Crystal & Symmetry & System & Method & Remark & Result \\
\hline
Mg and Ti co-doped wurtzite GaN (8.33% and 8.33% of cation sites, respectively) & - & zero stress, one Ga40Mg4Ti4N48 SQS supercell, coherent switching path through the planar layered-hexagonal structure & DFT-PBEsol & not checked against measurements & barrier height for polarization switching 331.4 meV per formula unit; E_reversed − E_initial (dopants fixed in place) 3.0 meV per formula unit; spontaneous polarisation along c, taken as half the switched charge 130.6 μC/cm² \\
Si & - & Ge on a lattice site adjacent to a Na interstitial defect, charge +1, atom: Na with 1 Ge at 2.51 Å and 9 Si at 2.51 to 2.79 Å, part of the defect & HSE06 ΔSCF on r²SCAN geometries & such values missed their lab check, which had only other elements; one k-point can split like atoms by about 0.3 eV & Na 1s XPS chemical shift vs. interstitial Na (q = +1) 0.02 eV \\
gaseous GeF2(OH)⁻ & - & singlet, anion of: difluoro(hydroxo)germanium & ωB97X-D3(BJ) & - & Ge–F distance (center to ligand) 1.837 Å; Ge–O distance 1.849 Å; ∠F–Ge–F 93 deg; angle subtended at Ge by F and O 96 deg \\
gaseous GaH2Ph & - & name: dihydrido(phenyl)gallium & ωB97M-V//ωB97X-D3(BJ) & - & C 2p character of the vertically ionized orbital 98 %; RMS radius of the orbital vacated by vertical ionization 1.8 Å \\
SiO2 layer on Si(001) (model no. 2) & - & Si dangling bond (backed by three Si, a centre of the Pb family) near the interface, 1.2 Å into the Si from interface 2, total charge 0, reaction: Si-H + H′2 → Si-H′ + HH′ & HISS & one path at one site in one model; the reactants have a lower arrangement; the same calculation in HSE06 missed its lab check & activation energy of the forward reaction 2.61 eV; reaction energy, ΔE -0.12 eV \\
bare MgO(100) & - & surface Mg atom (bonded to 5 O, and to C of the adsorbate; level with the adsorbate-free surface's top heavy atom) beside intact adsorbed AlMe3, coverage 0.71 per nm² & r²SCAN+rVV10 & - & shortest Mg–O bond length 2.03 Å; max. Mg-O bond distance 2.21 Å; surface–adsorbate Mg–C bond length 2.53 Å \\
Cu1 Sr1 & P63/mmc & r2SCAN-optimized geometry & PBEsol + Boltzmann transport with a constant mean free path & the same calculation in r2SCAN missed its lab check; without dispersion, so weakly bound layers or chains may lie too far apart & 1/(e·abs(mean RH)) at 295 K 2.20 ×10²² cm⁻³; Hall mobility at 295 K normalized to a 1 nm mean free path 1.39 cm²/(V s) \\
a-SiOC (9 at.% C, H-free, Si42C10O64 supercell) & - & reaction Si-O + H2 → Si-H + H-O of one molecule with one Si-O bond, attack at the Si of one SiO4 unit, 1.61 Å bond taken as typical, leaving O shared by 2 Si with a bridging angle of 121° & PBE0-D3(BJ) on r²SCAN+rVV10 geometries & not checked against measurements; the glass is a bond-switching model & E(pre-reaction complex) − E(empty glass) − E(free molecule) -0.16 eV \\
a single Ir adatom on two layers of pseudomorphic Rh on Ir(111) & - & - & r²SCAN+rVV10 & not checked against measurements; the program warned about an electronic state; functionals disagree on its spin; the slab's magnetism may be an artefact; the added element's arrangement is assumed & adatom migration barrier for hopping in the most favorable direction 0.290 eV \\
low-density non-crystalline InGaZnO4 (mass density 4.75 g/cm³) & - & O atom (bonded to 2 In and 1 Ga; 3.09 Å from the defect) at interstitial H (charge -1; as a hydroxyl; nearest metals Ga at 2.4 Å, Zn at 2.7 Å, In at 2.7 Å, In at 2.9 Å and Ga at 2.9 Å) & DFT (r2SCAN) & such values missed their lab check; a learned potential made the glass; it may ionize in a larger cell; metals trap two of the electrons, and in HSE06 such forms are almost never as stable as charge +1 & C_Q(¹⁷O) 4.97 MHz; quadrupolar asymmetry parameter ηQ 0.65 \\
substitutional Ga on the Se site in freestanding 2H-WSe2 monolayer & - & - & rev-vdW-DF2 & such values missed their lab check & E(+1/0) - E_VBM 0.66 eV; donor ionization energy (+1/0) 0.94 eV; charge-state transition energy E(+1/0) on the absolute vacuum scale -4.65 eV; acceptor ionization energy (0/-1) 0.76 eV; E_CBM - E(0/-1) 0.84 eV; charge-state transition energy E(0/-1) on the absolute vacuum scale -4.55 eV \\
the reaction cyclo[CCHCHCHCH]* → cyclo[CCCHCHCH]* + H* on Rh(211) & - & - & r²SCAN+rVV10//rev-vdW-DF2 & the same calculation in rev-vdW-DF2 missed its lab check; the slab's lower magnetic state isn't used & Ea from the adsorbed reactant 0.91 eV \\
Al1 C1 Ti2 & P63/mmc & bound O–vacancy pair, with the vacancy on the Ti site,, O with 3 Ti neighbors, one Al vacates its site to form the antisite Al_Ti, incl. vacancy formation, μ_O from O2(g), μ_Ti from pure Ti & PBEsol on rescaled r²SCAN geometries & not checked against measurements & E_sol (no ZPE) 0.00 eV; energy of solution corrected for zero-point vibrations using r2SCAN frequencies 0.02 eV \\
•Ge≡Ge3 defect near the HfO2/Ge(001) interface & - & 0.7 Å into the Ge from interface 2, the lower (001) face of Ge against HfO2, total charge +1, reaction: Ge-H + H in a bond of the channel → bare Ge + H2 & r²SCAN + transition-state theory with a kT/h prefactor & one path at one site in one model; an end point may not be fully relaxed; may include a change elsewhere in the stack; more than one step, with one saddle converged; the reactants have a lower arrangement; not checked against measurements & log10 kf (kf in s⁻¹, ZPE-corrected) at 125 °C 2.5; log10 kf (kf in s⁻¹, ZPE-corrected) at 400 °C 7.0 \\
GaN (P63mc) with S on 2.08% of the N sites (9.2×10²⁰ cm⁻³) & - & periodic array of neutral dopants, at the undoped r2SCAN lattice, no spin-orbit coupling & TASK on r²SCAN geometries & not checked against measurements & doped-to-undoped band velocity ratio at the Fermi surface, corrected for supercell band folding 0.99; unfolded spectral weight at the Fermi wave vector kF 96 %; sulfur admixture in the band at the Fermi energy 0.6 %; projected weight of the undoped band on the atom to be replaced, at the Fermi surface 1.3 % \\
gaseous TiEtCl2 & - & name: dichloro(ethyl)titanium & binary-encounter-Bethe (BEB) theory on Hartree-Fock orbitals with an ωB97M-V threshold & not checked against measurements; Hartree-Fock's electronic state may differ from DFT's & electron-impact ionization rate constant (Maxwellian EEDF, Te = 2 eV) 3.8e-16 m³/s; electron-impact ionization rate constant (Maxwellian EEDF, Te = 3 eV) 3e-15 m³/s; electron-impact ionization rate constant (Maxwellian EEDF, Te = 5 eV) 1.9e-14 m³/s; electron-impact ionization rate constant (Maxwellian EEDF, Te = 10 eV) 1e-13 m³/s \\
dehydrated amorphous SiO2 surface exposing strained silicon atoms and bearing 1.4 free OH groups per square nanometer & - & surface Si atom (bonded to 3 O, and to O of the adsorbate; 1.0 Å below the adsorbate-free surface's top heavy atom) beside reacted EtCOOH (split into C3H5O2 (on Si) and H (on O)), at a coverage of 0.69/nm² & PBEsol ΔSCF on r²SCAN+rVV10 geometries & its lab check passed, but had no case like this; one small patch, and a learned potential made the glass; the surface is metastable, as it has a lower form; other products may be lower & binding energy Eb of the silicon 2p3/2 level with respect to the vacuum level of the surface without adsorbates (calibrated to one measured line) 109.29 eV; ΔBE(Si 2p3/2) vs. the substrate peak 0.72 eV \\
3C-SiC & F-43m & B on Si's site, 3C polytype, charge 0, spin 1/2, about C3v symmetry, nucleus: C with 4 Si at 1.89 to 1.90 Å, 2.96 Å from the atom with the most spin, mean of 3 alike & hybrid DFT (HSE06) & - & isotropic HFCC for ¹³C 14.2 MHz; ¹³C anisotropic hyperfine parameter b (A∥ = a + 2b) 4.83 MHz; spin density integrated over the atom's Voronoi cell 0.043 electrons; s-orbital spin population in the atom's PAW sphere 0.003 electrons; Np↑ − Np↓ in the atom's PAW sphere 0.025 electrons \\
L21 Ni2TaAl & - & r2SCAN-optimized geometry & hybrid DFT (HSE06) & the lattice has imaginary phonons at 295 K in one or more functionals & Sharvin conductance per unit area through the (001) plane 0.530 ×10¹⁵ S/m²; Sharvin conductance per unit area through the (110) plane 0.565 ×10¹⁵ S/m²; Sharvin conductance per unit area through the (111) plane 0.593 ×10¹⁵ S/m² \\
amorphous Al2O3 surface at a coverage of 7.2 F atoms per nm² & - & surface Al atom (bonded to 3 O and F, and to Cl of the adsorbate; 3.0 Å below the adsorbate-free surface's top heavy atom) beside intact adsorbed TiCl4, at a coverage of 0.90/nm² & r²SCAN ΔSCF on r²SCAN+rVV10 geometries & its lab check passed, but had no case like this; one small patch, and a learned potential made the glass; the surface is metastable, as it has a lower form; partly dissociated, with a bond stretched by over 18%; its calibration, in a metal, may not carry over; a bond of the surface opens & binding energy Eb of the aluminum 2p3/2 level with respect to the vacuum level of the surface without adsorbates (calibrated to one measured line) 81.16 eV \\
wz-Al0.67Sc0.33N with Hf and compensating vacancies on 6.25% and 2.08% of the cation lattice sites, respectively & - & fully relaxed, single Al28Sc16Hf3N48 SQS & DFT-PBEsol & the same calculation in r2SCAN+rVV10 missed its lab check & electromechanical coupling factor kt² 28.0 % \\
the aqueous cleavage of the Si-C bond of Si(OH)3-CH2SiH3 (a cluster model of SiC or SiCO) by acid hydrolysis with H3O⁺ & - & 3 further explicit waters, etchant at 1 mol/L, dissociative path & DLPNO-CCSD(T)/CBS//B3LYP-D4 plus ωB97M-V/SMD solvation & this method missed its lab check; no saddle was found, so a constrained structure stands in for it; probably too high, as the hydronium must stay beside the bond & Gibbs free energy of TS4 (Si–O bond formation) relative to the separated reactants at 25 °C 133.0 kJ mol⁻¹ \\
gaseous Ni(PF3)2 & - & name: bis(trifluorophosphine)nickel & ωB97X-D3(BJ) & - & zero-point energy correction 0.570 eV \\
thermal ALD of CuAl2 on Al-terminated θ-CuAl2(001) from Cu(hfac)(vtms), then AlH(CH3)2 & - & doses: 10 Pa for 2 s then 100 Pa for 10 s, with 5 s purges, hfac: hexafluoroacetylacetonate, vtms: vinyltrimethylsilane, SiC5H12 & a mean-field microkinetic model on optB88-vdW//rev-vdW-DF2 (worse than guessing on published processes) & this model missed its lab check; the model has no sink for the precursor's carbon, so any that stays limits growth; some by-products' volatility is assumed; saturation is unsure, as dense layers rebuild the surface; the cycles deposit an excess of the co-reactant's metal, with solid Al2O3 favoured; the co-reactant alone keeps depositing its own metal & net growth per cycle (GPC) of Al at 300 °C 84000 atoms/nm²; net growth per cycle (GPC) of Cu at 300 °C 0.14 atoms/nm² \\